TaGa2Ge2 [Pmma] / the learned potential PET-MAD, at its own relaxed structure and not DFT's / equilibrium volume predicted by a machine-learned interatomic potential 18.39 A^3/atom / MLIP formation energy (MLIP-relaxed structures) -0.028 eV atom⁻¹ / energy relative to competing phases from a machine-learning potential at its own optimized geometries 152 meV/atom
Cu2HgRuSe4 [P21/m] / r2SCAN+rVV10 / E_form -0.19 eV atom⁻¹